Computed values

At the harmonic transition-state theory on rev-vdW-DF2 level, the reaction Ir(EtCp)(cod)* → Ir(cod)* + (EtCp)* on Ir(111) (cod: 1,5-cyclooctadiene) (remark: this method missed its lab check on barriers; the saddle is mainly another motion than the bond's breaking) shows a log10(k$_{1}$/s⁻¹), forward step, T = 200 °C of 4.4, a log10(k$_{1}$/s⁻¹), forward step, T = 300 °C of 6.0, a log10(k$_{1}$/s⁻¹), forward step, T = 400 °C of 7.1, a log10 of the reverse reaction rate per site in s⁻¹ at unit coverages and 300 °C of -19.0 and a common logarithm of the reaction probability per molecule striking the surface from the gas at 300 °C of -0.9.
At the harmonic transition-state theory on optB88-vdW//rev-vdW-DF2 level, the reaction Ru(tmm)(CO)3* → Ru(CO)3* + tmm* on Ru(0001) precovered with 3.8 NH per nm² (1.59 nm² cell, tmm: trimethylenemethane) (remark: the same calculation in rev-vdW-DF2 missed its lab check on clean surfaces' barriers; an adsorbed state may be short-lived; the barrier may be too high, as the path starts above the reactants' lowest state; DFT didn't follow the whole path; may be too fast, as any rise to the separated fragments isn't counted) shows a log10(k$_{1}$/s⁻¹), forward step, T = 200 °C of 4.2, a log10(k$_{1}$/s⁻¹), forward step, T = 300 °C of 5.8 and a log10(k$_{1}$/s⁻¹), forward step, T = 400 °C of 6.9.
At the harmonic transition-state theory on r2SCAN+rVV10//rev-vdW-DF2 level, the reaction BHOH* → BH* + OH* on Mo(321) (remark: the same calculation in rev-vdW-DF2 missed its lab check on barriers) shows a log10(k$_{1}$/s⁻¹), forward step, T = 200 °C of 8.8, a log10(k$_{1}$/s⁻¹), forward step, T = 300 °C of 9.5, a log10(k$_{1}$/s⁻¹), forward step, T = 400 °C of 10.0 and a log10 of the reverse reaction rate per site in s⁻¹ at unit coverages and 300 °C of 2.9.
At the harmonic transition-state theory on r2SCAN+rVV10//rev-vdW-DF2 level, the reaction Ti(N(CH3)2)(NH3)(Cp)* → Ti(NH3)(Cp)* + N(CH3)2* on N/Ti-terminated TiN(100) (remark: the same calculation in rev-vdW-DF2 missed its lab check on barriers; a lower path, on which other bonds change too, may exist) shows a log10(k$_{1}$/s⁻¹), forward step, T = 200 °C of -1.8, a log10(k$_{1}$/s⁻¹), forward step, T = 300 °C of 0.8, a log10(k$_{1}$/s⁻¹), forward step, T = 400 °C of 2.6 and a log10 of the reverse reaction rate per site in s⁻¹ at unit coverages and 300 °C of 7.7.
According to harmonic transition-state theory on rev-vdW-DF2, the reaction TiCpCl2* → TiCl2* + (Cp)* on Si-terminated C54-TiSi2(111) (remark: this method missed its lab check on barriers; the saddle is mainly another motion than the bond's breaking) has a log10(k$_{1}$/s⁻¹), forward step, T = 200 °C of 2.5, a log10(k$_{1}$/s⁻¹), forward step, T = 300 °C of 4.4 and a log10(k$_{1}$/s⁻¹), forward step, T = 400 °C of 5.7.
According to harmonic transition-state theory on r2SCAN+rVV10//rev-vdW-DF2, cyclo[CH(CH$_{2}$CH$_{3}$)CH$_{2}$CH$_{2}$CH$_{2}$CH$_{2}$]_ads → cyclo[C(CH$_{2}$CH$_{3}$)CH$_{2}$CH$_{2}$CH$_{2}$CH$_{2}$]_ads + H_ads at the cobalt (0001) surface (remark: the same calculation in rev-vdW-DF2 missed its lab check on barriers) has a log10(k$_{1}$/s⁻¹), forward step, T = 200 °C of 1.2, a log10(k$_{1}$/s⁻¹), forward step, T = 300 °C of 3.1, a log10(k$_{1}$/s⁻¹), forward step, T = 400 °C of 4.4, a log10 of the reverse reaction rate per site in s⁻¹ at unit coverages and 300 °C of 8.1 and a common logarithm of the reaction probability per molecule striking the surface from the gas at 300 °C of -6.2.
At the harmonic transition-state theory on RPBE//rev-vdW-DF2 level, CHCHCHCCH* → CHCCH* + C$_{2}$H$_{2}$* on Si-terminated TaSi$_{2}$(10$\bar{1}$2) shows a log10(k$_{1}$/s⁻¹), forward step, T = 200 °C of 1.2, a log10(k$_{1}$/s⁻¹), forward step, T = 300 °C of 3.2 and a log10(k$_{1}$/s⁻¹), forward step, T = 400 °C of 4.5.
According to harmonic transition-state theory on rev-vdW-DF2, *CH$_{3}$C(CH)O + *O → *CH$_{3}$C(C)O + *OH on Rh(111) (remark: this method missed its lab check on barriers) has a log10 of the forward rate coefficient in s⁻¹ per surface site at 200 °C, for unit coverages of the reactants of -1.1, a log10 of the forward rate coefficient in s⁻¹ per surface site at 300 °C, for unit coverages of the reactants of 1.4, a log10 of the forward rate coefficient in s⁻¹ per surface site at 400 °C, for unit coverages of the reactants of 3.1 and a log10 of the reverse reaction rate per site in s⁻¹ at unit coverages and 300 °C of 3.5.
According to harmonic transition-state theory on r2SCAN+rVV10//rev-vdW-DF2, Al(CH$_{3}$CH(CH$_{2}$)CH$_{3}$)Br* → AlBr* + CH$_{3}$CH(CH$_{2}$)CH$_{3}$* on the Al-terminated Al$_{3}$Ta(110) surface (remark: the same calculation in rev-vdW-DF2 missed its lab check on barriers) has a log10(k$_{1}$/s⁻¹), forward step, T = 200 °C of 0.5, a log10(k$_{1}$/s⁻¹), forward step, T = 300 °C of 2.6 and a log10(k$_{1}$/s⁻¹), forward step, T = 400 °C of 4.0.
At the harmonic transition-state theory on optB88-vdW//rev-vdW-DF2 level, the reaction Co(cyclo[CCHCHCHCH])* → Co* + cyclo[CCHCHCHCH]* on Al/Co-terminated CoAl(110) (remark: the same calculation in rev-vdW-DF2 missed its lab check on barriers; the saddle has no imaginary mode on a rigid slab) shows a log10(k$_{1}$/s⁻¹), forward step, T = 200 °C of 6.2, a log10(k$_{1}$/s⁻¹), forward step, T = 300 °C of 7.4 and a log10(k$_{1}$/s⁻¹), forward step, T = 400 °C of 8.3.
At the harmonic transition-state theory on RPBE//rev-vdW-DF2 level, cleavage of hydrogen from surface-bound Si$_{3}$H$_{8}$, with SiH$_{3}$SiH$_{2}$SiH$_{2}$ and H both staying adsorbed, on tetragonal MoSi$_{2}$(112) terminated by silicon (remark: the reactant is unbound in this method, so this means little) shows a log10(k$_{1}$/s⁻¹), forward step, T = 200 °C of 7.5, a log10(k$_{1}$/s⁻¹), forward step, T = 300 °C of 8.2 and a log10(k$_{1}$/s⁻¹), forward step, T = 400 °C of 8.7.
According to harmonic transition-state theory on rev-vdW-DF2, the formation of MoN* and Cl* from MoNCl* on the Mo/N-terminated β-Mo$_{2}$N(001) slab (remark: this method missed its lab check on barriers; the saddle has no imaginary mode on a rigid slab) has a log10(k$_{1}$/s⁻¹), forward step, T = 200 °C of 5.1, a log10(k$_{1}$/s⁻¹), forward step, T = 300 °C of 6.5, a log10(k$_{1}$/s⁻¹), forward step, T = 400 °C of 7.4 and a log10 of the reverse reaction rate per site in s⁻¹ at unit coverages and 300 °C of 11.6.